Simulation summary

Sr6SSe3Te2 in C2/m, #12 was studied in vdW-DF-C09 (remark: doubtful: it includes the strain energy of another functional's geometry), where its formation energy equals -2.17 eV/atom.
HfTiAl4 in F-43m was studied in MS-B86bl, where its formation energy equals -0.38 eV/atom.
Within vdW-DF-cx, Ge3S2Se2Te2 in P3m1, #156 (remark: doubtful: it includes the strain energy of another functional's geometry) is found to have a formation energy of -0.15 eV/atom.
Within PBEsol, CaYC4 in Cmmm, #65 is found to have a formation energy of -0.09 eV/atom.
Hg3PbS3Te in Pmn21 was studied in r²SCAN+SOC, where its formation energy equals -0.27 eV/atom.
ZnSc2Au in Fm-3m, #225 was studied in HSE06, where its formation energy equals -0.64 eV/atom.
TaGaAl2 in I4/mmm, #139 was studied in PBEsol, where its formation energy equals -0.32 eV/atom.
Within PBEsol, CaTiNbIr2 in I-4m2, #119 is found to have a formation energy of -0.54 eV/atom.
CuAg3In2 in P2/m, #10 was studied in SevenNet-l3i5 (machine-learned potential), where its formation energy equals 0.01 eV/atom.
Within WC, AgAlO2 in P63/mmc (remark: doubtful: it includes the strain energy of another functional's geometry) is found to have a formation energy of -2.05 eV/atom.
Y3Ag2Al in P4/mmm was studied in SCAN (remark: doubtful: it includes the strain energy of another functional's geometry), where its formation energy equals -0.44 eV/atom.
Ta2W5 in R-3m was studied in OFR2, where its formation energy equals -0.09 eV/atom.
Within revTPSS, Cu2GeS3 in P31m, #157 (remark: doubtful: it includes the strain energy of another functional's geometry) is found to have a formation energy of -0.13 eV/atom. Measurements on Cu2GeS3 (Cc) find a formation enthalpy of -226 kJ/mol, or -0.39 eV/atom (298 K, EMF).
Within optPBE-vdW, Cu2Sc2STe3 in C2, #5 is found to have a formation energy of -0.88 eV/atom.
Ba2Ag3P in Pmm2 was studied in r²SCAN+rVV10 (remark: doubtful: it includes the strain energy of another functional's geometry), where its formation energy equals -0.51 eV/atom.
Ni2Co3 in R-3m, #166 was studied in PBEsol, where its formation energy equals 0.00 eV/atom.
Within LDA, Li5Pt in P4/mmm (remark: doubtful: it includes the strain energy of another functional's geometry) is found to have a formation energy of -0.22 eV/atom.
Within PBEsol, YSc2Al2N5 in I4/mmm is found to have a formation energy of -1.47 eV/atom.
SbRh3 in Pm-3m, #221 was studied in AM05, where its formation energy equals -0.24 eV/atom.
Within LDA, PbSi3C3Sn in Pm, #6 (remark: doubtful: it includes the strain energy of another functional's geometry) is found to have a formation energy of 0.53 eV/atom.
Within PBEsol, SbO2At in Cmcm, #63 (remark: doubtful: it includes the strain energy of another functional's geometry) is found to have a formation energy of -0.66 eV/atom.
Within PBEsol, MgCd4Te2S3 in Cm, #8 is found to have a formation energy of -0.63 eV/atom.
Fr2KBiH2F4 in I4/mmm, #139 was studied in r²SCAN+D3(BJ), where its formation energy equals -1.90 eV/atom.
Mg2ZrS3O in Cm, #8 was studied in PBEsol, where its formation energy equals -1.75 eV/atom.
Y2Cu2Sn2Se5S in P1, #1 was studied in PBEsol, where its formation energy equals -0.99 eV/atom.
GdAgO in P4/nmm was studied in MACE-MPA-0 (machine-learned potential), where its formation energy equals -2.07 eV/atom.
Within optB86b-vdW, Mg2Y3Zn in P-3m1, #164 is found to have a formation energy of -0.17 eV/atom.
Within HSE06, Cs2CuAuI6 in I4/mmm, #139 is found to have a formation energy of -0.89 eV/atom.
Within LAK, Pb2O3 in P21/c, #14 (remark: doubtful: it includes the strain energy of another functional's geometry) is found to have a formation energy of -1.26 eV/atom. In the lab, it shows a formation enthalpy of -491.7 kJ/mol (298 K).
VTa2NbC4 in Pmmm, #47 was studied in LDA (remark: doubtful: it includes the strain energy of another functional's geometry), where its formation energy equals -0.61 eV/atom.
MgFeF6 in R-3, #148 was studied in PBEsol, where its formation energy equals -2.50 eV/atom.
SnHf2S2Se4 in C2, #5 was studied in optB86b-vdW (remark: doubtful: it includes the strain energy of another functional's geometry), where its formation energy equals -1.07 eV/atom.